Formula, Symmetry, System, Functional, Remark, Result
trigonal TiMo2S4Te2, P3m1, -, LDA, -, D(E) averaged from about 0.2 eV below to about 0.2 eV above EF 0.388 states/eV per atom
tetragonal CoNi2Pd, P4/mmm, -, PBEsol+SOC, -, D(E) averaged from about 0.2 eV below to about 0.2 eV above EF 1.140 states/eV per atom; maximum site-projected spin moment 1.763 μB; maximum on-site orbital magnetic moment (absolute value) 0.078 μB
tetragonal Ir8Co, I4/mmm, -, PBEsol, -, D(E) averaged from about 0.2 eV below to about 0.2 eV above EF 0.989 states/eV per atom; shear modulus (VRH average) 230.0 GPa; polycrystalline Young's modulus (Hill) 573.0 GPa; elastic modulus C11 707.5 GPa; elastic modulus C12 168.1 GPa; elastic modulus C13 251.3 GPa
monoclinic YAg2Zn, C2/c, -, AM05, -, D(E) averaged from about 0.2 eV below to about 0.2 eV above EF 0.452 states/eV per atom
orthorhombic Hf3NbCN2, Imm2, +1% uniaxial strain along [001], PBEsol, -, "D(E) averaged from about 0.2 eV below to about 0.2 eV above EF 0.426 states/eV per atom; strain energy 1.489 meV per atom; uniaxial stress (+ tensile, − compressive) 3.906 GPa"
monoclinic PtPdSi2, P21/m, "+3.6% biaxial strain in the (010) plane, other dimensions held", SCAN, -, D(E) averaged from about 0.2 eV below to about 0.2 eV above EF 0.267 states/eV per atom
rhombohedral Ta5C3P2, R-3m, +3% uniaxial strain along [0001], HSE06, -, D(E) averaged from about 0.2 eV below to about 0.2 eV above EF 0.220 states/eV per atom
rhombohedral Y4Zn3Ga, R-3m, -, r2SCAN, -, D(E) averaged from about 0.2 eV below to about 0.2 eV above EF 0.766 states/eV per atom
tetragonal MnNi6In, P4/mmm, -, MS2, -, D(E) averaged from about 0.2 eV below to about 0.2 eV above EF 0.480 states/eV per atom; DOS spin polarization near EF -7.43 %; maximum site-projected spin moment 3.469 μB
trigonal IrCoCu2Al6, P3m1, +6.75% shear strain between [0001] and [1-100], SCAN, -, D(E) averaged from about 0.2 eV below to about 0.2 eV above EF 0.250 states/eV per atom
tetragonal Ni5Ag4, I4/mmm, on the lattice of Pd5Ag4, LDA, -, D(E) averaged from about 0.2 eV below to about 0.2 eV above EF 1.457 states/eV per atom; DOS spin polarization near EF -72.41 %; maximum site-projected spin moment 0.572 μB
cubic Mn2PtIn, F-43m, on the lattice of Mn2CoIn, PBEsol, doubtful, D(E) averaged from about 0.2 eV below to about 0.2 eV above EF 0.631 states/eV per atom
orthorhombic germanium carbide, Imm2, -, SOGGA, -, D(E) averaged from about 0.2 eV below to about 0.2 eV above EF 0.257 states/eV per atom
orthorhombic Hf3InO, Cmcm, -, PBEsol, -, D(E) averaged from about 0.2 eV below to about 0.2 eV above EF 0.465 states/eV per atom
trigonal TiMoTaC3, P3m1, at 8 GPa, HSE06, -, D(E) averaged from about 0.2 eV below to about 0.2 eV above EF 0.247 states/eV per atom
NbSiC2, R3m, on the lattice of TiSiC2, vdW-DF-cx, -, D(E) averaged from about 0.2 eV below to about 0.2 eV above EF 0.430 states/eV per atom; average Fermi velocity 3.539 10⁵ m/s
rhombohedral Co2Cu3, R-3m, -, PBEsol, -, D(E) averaged from about 0.2 eV below to about 0.2 eV above EF 0.548 states/eV per atom; DOS spin polarization near EF -41.16 %; shear modulus (VRH average) 78.65 GPa; polycrystalline Young's modulus (Hill) 207.8 GPa; elastic modulus C11 337.4 GPa; elastic modulus C12 143.6 GPa
UCoGa, P-62m, -, PBEsol, -, D(E) averaged from about 0.2 eV below to about 0.2 eV above EF 1.414 states/eV per atom; DOS spin polarization near EF 49.08 %; maximum site-projected spin moment 1.031 μB
Pt6GaSn, Fm-3m, at 9 GPa, OFR2, -, D(E) averaged from about 0.2 eV below to about 0.2 eV above EF 0.470 states/eV per atom
tetragonal MgMnZn, P4/nmm, -, PBEsol, -, D(E) averaged from about 0.2 eV below to about 0.2 eV above EF 0.583 states/eV per atom; shear modulus (VRH average) 48.02 GPa; polycrystalline Young's modulus (Hill) 122.1 GPa; elastic modulus C11 178.2 GPa; elastic modulus C12 39.46 GPa; elastic modulus C13 69.39 GPa
orthorhombic ordered Ge0.5Si3.5C, Imm2, +1.5% shear strain between [010] and [001], HSE12s, -, D(E) averaged from about 0.2 eV below to about 0.2 eV above EF 0.043 states/eV per atom; strain energy 1.260 meV per atom; shear stress σs 1.724 GPa
MnFe2MgN, P4/mmm, +1% biaxial strain in the (001) plane, LDA+SOC, -, D(E) averaged from about 0.2 eV below to about 0.2 eV above EF 0.947 states/eV per atom; maximum site-projected spin moment 1.327 μB; maximum on-site orbital magnetic moment (absolute value) 0.036 μB
orthorhombic Y2Fe2In, Cmmm, +0.8% biaxial strain in the (010) plane, r2SCAN, -, D(E) averaged from about 0.2 eV below to about 0.2 eV above EF 0.797 states/eV per atom; strain energy 1.178 meV per atom; average in-plane stress (tensile positive) 1.137 GPa
B2 cadmium monoxide, -, at 12 GPa, vdW-DF-cx, -, D(E) averaged from about 0.2 eV below to about 0.2 eV above EF 0.222 states/eV per atom; average Fermi velocity 1.698 10⁵ m/s